According to v2-sregTM, the (010) surface of InGaAlP3 (Cc) (11.9 Å film) has an ionization energy of 5.47 eV.
At the WC level, the (010) surface of CoPTe (Pca21) (17.4 Å film) shows an ionization energy of 4.89 eV.
According to hybrid DFT (HSE06), a film with its surfaces parallel to the (101) planes of BaCaAsF (~8 Å thick, indexed on the ordered crystal's axes, outermost Ca replaced by Zn) has an ionization energy of 4.46 eV.
At the rev-vdW-DF2 level, a (100) slab of Hg3SSe2 (Cmc21, orthorhombic) (19.2 Å thick) shows an ionization energy of 5.46 eV.
At the DFT (r2SCAN) level, the (100) surface of MgAg2SiTe4 (I-42m) (15.7 Å film) shows an ionization energy of 5.69 eV.
According to r²SCAN+D4, a (11-20) slab of BeHgS2 (R3m, rhombohedral) (9.3 Å thick) has an ionization energy of 5.92 eV.
At the HSE06+D3(BJ) level, an ultrathin sheet of uranium difluoride dioxide (UO2F2) (R-3m, rhombohedral) (3L) shows an ionization energy of 10.28 eV.
At the hybrid DFT (HSE06) level, a (11-20) slab of barium zirconium oxide (BaZrO3) (R-3c, rhombohedral) (5.9 Å thick) shows an ionization energy of 5.66 eV.
At the HISS level, an ultrathin sheet of TeSe2 (C2, monoclinic) (2L) shows an ionization energy of 6.00 eV.
According to WC, a (001) slab of LaPbO2Cl (P21/m, monoclinic) (15.8 Å thick) has an ionization energy of 5.17 eV.
According to hybrid DFT (HSE06), a (010) slab of Ca2MgSbBi (Cmc21, orthorhombic) (8.7 Å thick) has an ionization energy of 3.49 eV.
At the DFT (r2SCAN) level, a (110) film of Pb3S2I2 (about 12 Å thick (on the ordered crystal's own axes)) shows an ionization energy of 5.52 eV.
At the DFT (r2SCAN) level, a (100) slab of orthorhombic inverse perovskite Sr3SiO (7.1 Å thick) shows an ionization energy of 2.00 eV.
At the hybrid DFT (HSE06) level, a film with its surfaces parallel to the (001) planes of CdHfF6 (film thickness ~8 Å) shows an ionization energy of 11.49 eV.
According to DFT (r2SCAN), a (010) slab of In3Ga2PSb4 (Imm2, orthorhombic) (8.8 Å thick) has an ionization energy of 4.64 eV.
According to hybrid DFT (HSE06), an ultrathin sheet of CdGeBr4 (C2/m, monoclinic) (layer count 1) has an ionization energy of 7.02 eV.